{"formula": "zinc-blende ZnSe", "sg": "F-43m", "case": "Gd on Zn's site, with the pure elements as reservoirs", "xc": "HSE", "remark": "the guest's 4f shell is frozen; not checked against measurements", "formation energy with Fermi level in mid gap [eV]": -1.61, "most stable charge with Fermi level in mid gap [e]": 1, "formation energy with Fermi level at valence band top (charge +1) [eV]": -2.82}
{"formula": "ordered Mg0.125Zn0.875Se", "sg": "F-43m, no. 216", "case": "Y on the Zn site (Y(Zn)), an ordered alloy, on the 4b site with 4 Se neighbours at a mean 2.47 Å, with the pure elements as reservoirs", "xc": "r²SCAN with HSE06 band edges", "remark": "not checked against measurements", "formation energy with Fermi level in mid gap [eV]": -2.05, "most stable charge with Fermi level in mid gap [e]": 1}
{"formula": "zinc-blende BP", "sg": "F-43m", "case": "Pt on B's site, with the pure elements as reservoirs", "xc": "HSE", "remark": "a hybrid suits this metal reservoir poorly; not checked against measurements", "formation energy with Fermi level in mid gap [eV]": 3.49, "most stable charge with Fermi level in mid gap [e]": 0.00, "formation energy with Fermi level at valence band top (charge +1) [eV]": 2.71, "formation energy with Fermi level at valence band top (charge 0) [eV]": 3.49, "formation energy with Fermi level at valence band top (charge -1) [eV]": 5.05}
{"formula": "ordered In0.25Al0.75P", "sg": "P-43m, no. 215", "case": "interstitial Ag atom (Ag(i)), an ordered alloy, with the pure elements as reservoirs", "xc": "r²SCAN with HSE06 band edges", "remark": "a lower state may be missing; not checked against measurements", "formation energy with Fermi level in mid gap [eV]": 1.85, "most stable charge with Fermi level in mid gap [e]": 1}